First-principles data

| Formula | System | Method | Remark | Initial-state O 1s binding-energy shift caused by the defect (one atom 2.9 Å from the defect's centre) [eV] | Initial-state Zn 2p binding-energy shift caused by the defect (one atom 2.9 Å from the defect's centre) [eV] | Initial-state Hf 4f binding-energy shift caused by the defect (one atom 3.0 Å from the defect's centre) [eV] | Initial-state O 1s binding-energy shift caused by the defect (one atom 3.3 Å from the defect's centre) [eV] | Initial-state In 3d binding-energy shift caused by the defect (one atom 3.5 Å from the defect's centre) [eV] | Initial-state O 1s binding-energy shift caused by the defect (one atom 3.6 Å from the defect's centre) [eV] |
|---|---|---|---|---|---|---|---|---|---|
| amorphous In3GaZn2O8 with an amorphous HfO2 overlayer | O vacancy with added 2 H (charge +4; at the interface; nearest its centre are O at 1.6 Å, In at 1.7 Å and O at 2.3 Å) in a stack | PBEsol on HSE06 geometries | atoms' shifts narrowly missed their lab check; one small model of the interface; includes a wider rearrangement of the stack; the passivant doesn't stay bonded at the defect | 0.85 | 0.71 | 0.28 | 0.67 | 0.65 | 1.40 |